Compound  Symmetry  System  Method  Remark  log₁₀ c$_v$ for 50% Br trapping at 100 °C (c$_v$ in vacancies per host atom)  log₁₀ c$_v$ for 50% Br trapping at 400 °C (c$_v$ in vacancies per host atom)  log₁₀ c$_v$ for 50% Br trapping at 800 °C (c$_v$ in vacancies per host atom)
WN (tungsten mononitride)  Pm-3m  Br at a vacancy trap on the N sublattice  PBEsol on rescaled r2SCAN geometries  not checked against measurements; the lowest interstitial has a host atom off its site, which may take a high barrier to reach; in the undisturbed crystal it would dissolve less, bind to vacancies much more strongly and perhaps move faster; the small cell strains the interstitial, raising its energy; the small cell strains the trapped impurity, raising its energy  -37.5  -20.4  -12.5
TaN  P-6m2  Br trapped at a vacancy of Ta  r2SCAN+rVV10 on rescaled r2SCAN geometries  not checked against measurements; the small cell strains the interstitial, raising its energy  -102.3  -56.9  -35.8
Ni$_2$Si (dinickel silicide)  Pnma  Br at a vacancy trap on the Ni sublattice, lowest in energy of the symmetry-distinct Ni sites  r2SCAN+rVV10 on rescaled r2SCAN geometries  not checked against measurements; the whole cell distorts with the interstitial, so it may depend much on the cell's size; the small cell strains the interstitial, raising its energy; includes the vacancy's move to another kind of site  -42.1  -23.3  -14.6